DFT results

crystal & case & method & remark & desorption energy of the gas-phase product [eV] \\
\hline
α-quartz SiO$_2$(0001) surface with 9.7 geminal OH groups per nm² & etch step (*O)2Si(OH)2 + H2O(g) + H2O(g) → (*O)Si(OH)3 + *OH + H2O(g) (H2O breaking the Si-O back bond, with a second H2O as the proton's relay), computational cell spanning 1.44 nm² in the surface plane & RPBE//r²SCAN+rVV10 & not checked against measurements; a better way to the gas may need less & 0.13 \\